DFT results

Q: What does r2SCAN give for the rubidium manganese oxide RbMn<sub>4</sub>O<sub>8</sub> (C2/m, monoclinic) (remark: the magnetic order is undecided)?
A: The total magnetic moment per atom is 0.00 μB per atom.

Q: What does r2SCAN give for Cu3 Ga3 Hg4 Mg4 Te14 (C222, orthorhombic)?
A: The total magnetic moment per atom is 0.00 μB per atom.

Q: What does r2SCAN give for Li2CuAs (F-43m)?
A: The total magnetic moment per atom is 0.00 μB per atom.

Task: estimate the r2SCAN result for RbAu (Pm-3m).
Answer: total magnetic moment per atom 0.00 μB per atom

Task: estimate the r2SCAN+rVV10 result for Cd3 Hg3 K2 Po4 Te3 (P3, trigonal).
Answer: total magnetic moment per atom 0.00 μB per atom

Q: What does HSE06 give for Ag2 Ge1 Mg1 Te4 (I-42m, tetragonal)?
A: The total magnetic moment per atom is 0.00 μB per atom.

Q: What does r2SCAN+rVV10 give for Ga4 O6 Se2 W1 (Pm, monoclinic)?
A: The total magnetic moment per atom is 0.00 μB per atom.

Task: estimate the r2SCAN result for intermetallic VRu (P4/nmm, tetragonal).
Answer: total magnetic moment per atom 0.00 μB per atom

Q: What does r2SCAN give for the lithium nickel oxide LiNi<sub>6</sub>O<sub>7</sub> (C2/m, monoclinic)?
A: The total magnetic moment per atom is 0.00 μB per atom.

Q: What does r2SCAN give for the yttrium bismuth sulfide YBi<sub>6</sub>S<sub>4</sub> (R-3m, rhombohedral)?
A: The total magnetic moment per atom is 0.00 μB per atom.

Q: What does r2SCAN give for trititanium pentaoxide (C2/m, monoclinic)?
A: The total magnetic moment per atom is 0.00 μB per atom.

Task: estimate the r2SCANh result for C3 F15 Hf6 N6 O2 Rb1 (P-6m2, hexagonal).
Answer: total magnetic moment per atom 0.00 μB per atom

Q: What does PBE0 give for the actinium zirconium niobium oxide AcZrNbO<sub>6</sub> (P312, trigonal)?
A: The total magnetic moment per atom is 0.00 μB per atom.

Task: estimate the r2SCAN result for the nickel gallium arsenide Ni<sub>14</sub>GaAs (P4/mmm, tetragonal) (remark: the magnetic order is undecided).
Answer: total magnetic moment per atom 0.50 μB per atom

Task: estimate the PBE0 result for phosphorus(III) fluoride (Pnma, orthorhombic).
Answer: total magnetic moment per atom 0.00 μB per atom

Task: estimate the r2SCAN+rVV10 result for the barium yttrium telluride BaY<sub>3</sub>Te<sub>4</sub> (P6<sub>3</sub>mc, hexagonal).
Answer: total magnetic moment per atom 0.00 μB per atom

Q: What does r2SCAN give for rock-salt GeSe (Fm-3m)?
A: The total magnetic moment per atom is 0.00 μB per atom.

Q: What does r2SCAN give for Sc4Co2Cd2In3 (P2/m) (remark: the magnetic order is undecided)?
A: The total magnetic moment per atom is 0.10 μB per atom.

Task: estimate the r2SCAN result for the manganese iron aluminum silicide Mn<sub>4</sub>FeAl<sub>5</sub>Si<sub>5</sub> (I4mm, tetragonal) (remark: the magnetic order is undecided).
Answer: total magnetic moment per atom 0.06 μB per atom

Task: estimate the r2SCAN result for the indium niobium nitride InNb<sub>6</sub>N<sub>3</sub> (P6<sub>3</sub>/mmc, hexagonal).
Answer: total magnetic moment per atom 0.00 μB per atom

Q: What does r2SCAN+U+rVV10 give for F1 O4 V2 (C2/m, monoclinic)?
A: The total magnetic moment per atom is 0.00 μB per atom.

Q: What does r2SCAN give for Ca1 Li3 N4 O12 Y12 (Im-3m, cubic)?
A: The total magnetic moment per atom is 0.00 μB per atom.

Task: estimate the r2SCAN result for PbZrO3 (R3c).
Answer: total magnetic moment per atom 0.00 μB per atom

Task: estimate the r2SCAN+rVV10 result for Ba3Dy2Ag2O5Te2 (I4/mmm) (remark: 4f moments left out).
Answer: total magnetic moment per atom 0.00 μB per atom